Calculated properties

Calculations on a substitutional iridium impurity at the indium site (Ir_{In}) in cubic In2O3 (charge +3, spin 3/2, on the In site with 6 O at a mean 2.18 Å, about S6 symmetry, nucleus: In with 6 O at 2.16 to 2.24 Å, 5.08 Å from the atom with the most spin, mean of 6 alike) with HSE (remark: the isotropic part lacks core polarization) yield an indium-115 isotropic HFC constant of -3.96 MHz and an anisotropic ¹¹⁵In hyperfine interaction constant b (A∥ = a + 2b) of 0.10 MHz.